Q: What does PBE0-D3(BJ)/SMD//B3LYP-D4 give for the solution-phase reaction HF + GeF₃(SiH₃) → GeF₄ + SiH₄ (solvent: water) (1 molar in pure water, molecules treated as undissociated, explicit solvent omitted) (remark: checked against only a few measurements; the continuum hydrates HF too weakly)?
A: The ΔrG(25 °C) is 19.8 kJ/mol.

Task: estimate the r²SCAN-D4//ωB97X-D3(BJ) result for the product complex (PC) for the ligand exchange RuOF₄(g) + AlH₃(g) → RuH(O)F₃(g) + AlH₂F(g) (singlet spin state) (remark: not checked against measurements).
Answer: relative enthalpy ΔH at 298 K (isolated reactants taken as zero) -321.7 kJ/mol

Task: estimate the PBE0-D3(BJ)//ωB97X-D3(BJ) result for the gas-phase electron-impact dissociative ionization e + CH₃CF=CH₂ → CH₃CCH₂⁺ + F + 2e (parent molecule: 2-fluoropropene).
Answer: thermochemical onset at 0 K 12.74 eV

Q: What does r²SCAN+rVV10 give for aminated monoclinic HfO2(001), with 3.8 bridging NH2 and 3.8 bridging OH per nm², after adsorbing 3.8 HCl per nm² (1.05 nm² cell) (remark: a rebuilt layer, which a real surface needn't reach; from a provisional projection; the starting surface has a lower form)?
A: The mean ICOHP of the intact back bonds to N, O before the modification (surface Hf bonded to 1 Cl of the added atoms) is -4.70 eV and the mean ICOHP of the intact back bonds to N, O after the modification (surface Hf bonded to 1 Cl of the added atoms) is -4.68 eV.

Q: What does scalar-relativistic Hartree-Fock give for an isolated F⁰–Tc⁰ atom pair (lowest-energy state found, with respect to the isolated atoms) (remark: not checked against measurements)?
A: The interaction potential at an internuclear distance of 0.2 Å is 7374.2 eV, the interaction potential at an internuclear distance of 0.25 Å is 4596.2 eV, the interaction potential at an internuclear distance of 0.3 Å is 2993.4 eV, the interaction potential at an internuclear distance of 0.35 Å is 2036.6 eV, the interaction potential at an internuclear distance of 0.4 Å is 1442.7 eV and the interaction potential at an internuclear distance of 0.45 Å is 1054.7 eV.

Q: What does HSE give for a chlorine interstitial in c-BN (minimum-energy geometry along the jump path) (remark: not checked against measurements)?
A: The relaxation volume ΔV_rel of the +1 charge state, Fermi energy at the valence band edge is 19.9 Å³ and the relaxation volume ΔV_rel of the +1 charge state, Fermi energy at the conduction band edge is 20.4 Å³.

Task: estimate the LAK + Boltzmann transport with a constant mean free path result for Y₃Pd₂ (No. 148) (geometry optimized at the r²SCAN level) (remark: not checked against measurements; a lower, magnetic state may exist).
Answer: transverse orbital magnetoresistance ratio averaged over three axes for field times mean free path of 100 T nm 5.1 %, transverse orbital magnetoresistance ratio averaged over three axes for field times mean free path of 1000 T nm 100 %, orbital Δρ/ρ (B ∥ I, three-axis average, Bℓ = 100 T nm) 3.1 % and orbital Δρ/ρ (B ∥ I, three-axis average, Bℓ = 1000 T nm) 51 %

Q: What does RPBE on rescaled r²SCAN geometries give for a suspended 0.74 nm diameter [100]-oriented nanowire of PtSi (No. 62) (16-atom Pt₈Si₈ repeat unit) (remark: not checked against measurements; partly reconstructed from the ideal cut)?
A: The E − E_bulk per atom at 0 K is 0.616 eV per atom and the excess energy normalized by the nominal surface area at 0 K is 1.18 J/m^2.

Q: What does optB88-vdW//rev-vdW-DF2 give for the (221) surface of PtAl2 (Fm-3m) (outer planes as cut: Al2/Pt/Al2/Pt at depths of 0.0/0.5/1.0/1.5 Å) (remark: not checked against measurements; the surface reconstructs far from this termination)?
A: The surface energy per unit area (at mid-range chemical potentials) is 1.4 J/m^2.

Task: estimate the harmonic transition-state theory on RPBE//rev-vdW-DF2 result for the elementary step *AlH → *Al + *H on W(110).
Answer: lg(k_fwd/s⁻¹) at 200 °C 12.6, lg(k_fwd/s⁻¹) at 300 °C 12.6, lg(k_fwd/s⁻¹) at 400 °C 12.7 and log10 of the reverse rate constant in s⁻¹ at 300 °C, per site at unit coverages 10.0

Q: What does ωB97X-D3(BJ) give for the transition state of the gas-phase oxidative addition MoCl4 + H2 → MoH2Cl4 (singlet path)?
A: The absolute value of the imaginary frequency is 75 cm^-1 and the Hirshfeld group charge Q of the atoms originating from the first reactant is 0.04 e.

Task: estimate the GGA-PBEsol result for the (50-51)[1-210] symmetric tilt grain boundary in hcp Ru (remark: the same calculation in r2SCAN missed its lab check).
Answer: γGB 1.769 J/m^2